Within optB88-vdW//rev-vdW-DF2, the reaction H2* → 2 H* on Si-terminated tetragonal WSi2(112) precovered with 14.5 Si per nm² (lateral cell area: 1.24 nm²) (remark: the same calculation in rev-vdW-DF2 missed its lab check on clean surfaces' barriers; the surface itself rearranges; the layer rearranges into a lower form than its reference; an adsorbed state may be short-lived; the search may have missed a lower arrangement of the layer) is found to have a reaction barrier measured from the adsorbed reactant of 0.54 eV.
the surface reaction Rh(CH2CHCH2)3_ads → Rh(CH2CHCH2)2(CH2CHCH)_ads + H_ads on Rh(211) with 2.2 × 10¹⁴ cm⁻² of preadsorbed CH2CHCH2 (lateral cell area: 1.78 nm²) was studied in rev-vdW-DF2 (remark: this method missed its lab check on clean surfaces' barriers), where its reaction barrier measured from the adsorbed reactant equals 0.29 eV, its transition-state energy referenced to the vapour-phase reactant equals -1.86 eV and its E_TS(covered) − E_TS(clean), both relative to the gas phase equals 1.95 eV.
Within RPBE//rev-vdW-DF2, scission of Al(C2H5)(CH3)* into Al(C2H5)* and CH3* on Al-terminated ZrAl3 (110) in the D0₂₃ (ZrAl3-type) structure (remark: the top lies below the separated reactants or products) is found to have a reaction barrier measured from the adsorbed reactant of -0.02 eV.
the reaction SiClF* → SiCl* + F* on Mo/Si-terminated tetragonal MoSi2(110) was studied in optB88-vdW//rev-vdW-DF2 (remark: the same calculation in rev-vdW-DF2 missed its lab check), where its reaction barrier measured from the adsorbed reactant equals 0.88 eV.
Within r2SCAN+rVV10//rev-vdW-DF2, the reaction MoCp(CO)2(NO)* → Mo(cyclo[CCHCHCHCH])(CO)2(NO)* + H* on Mo(321) precovered with 10.8 H per nm² (1.67 nm² cell) (remark: the same calculation in rev-vdW-DF2 missed its lab check on clean surfaces' barriers; an adsorbed state may be short-lived) is found to have a reaction barrier measured from the adsorbed reactant of 1.50 eV.
Within rev-vdW-DF2, SiH3SiH2_ad → SiH3_ad + SiH2_ad on NiSi(010) (Ni/Si-term., b < a < c) (remark: this method missed its lab check; further bonds break past the saddle) is found to have a reaction barrier measured from the adsorbed reactant of 0.31 eV.
Within RPBE//rev-vdW-DF2, the surface step SiI3OC(CH3)(CHC(CH3)(O))* → acac* + SiI3* on the Co/Si-terminated CoSi2(110) surface (acac: acetylacetonate) (remark: a lower, chelated state may have been missed; a lower path, on which other bonds change too, may exist; the reactant is unbound in this method, so this means little) is found to have a reaction barrier measured from the adsorbed reactant of 0.62 eV.
Within optB88-vdW//rev-vdW-DF2, the reaction CH2OH* → CHOH* + H* on Al-terminated Ni2Al3(10-11) (remark: the same calculation in rev-vdW-DF2 missed its lab check) is found to have a reaction barrier measured from the adsorbed reactant of 1.63 eV.
the reaction Ir(Cp)* → Ir(cyclo[CCHCHCHCH])* + H* on Ir(100) was studied in r2SCAN+rVV10//rev-vdW-DF2 (remark: the same calculation in rev-vdW-DF2 missed its lab check), where its reaction barrier measured from the adsorbed reactant equals 1.29 eV.
Within rev-vdW-DF2, the reaction Ni(tmeda)(C2H5)Cl* → Ni(tmeda)(C2H4)Cl* + H* on Al-terminated NiAl(100) (tmeda: tetramethylethylenediamine) (remark: this method missed its lab check; a bond is so stretched that an adsorbate may be little more than its pieces; a pose with a barely broken bond is lower; the path may rise further; only an estimate, as no saddle converged) is found to have a reaction barrier measured from the adsorbed reactant of 0.19 eV.
the reaction Al(C2H5)2(Cp)* → Al(C2H5)(Cp)* + C2H5* on Al-terminated RuAl(100) was studied in RPBE//rev-vdW-DF2 (remark: an adsorbate's ring lies on the surface, and has nearly left its metal), where its reaction barrier measured from the adsorbed reactant equals 0.87 eV.
Within RPBE//rev-vdW-DF2, the reaction C2H5* → CH3CH* + H* on Si/Ti-terminated C54-TiSi2(131) (axes a < b < c) is found to have a reaction barrier measured from the adsorbed reactant of 0.88 eV.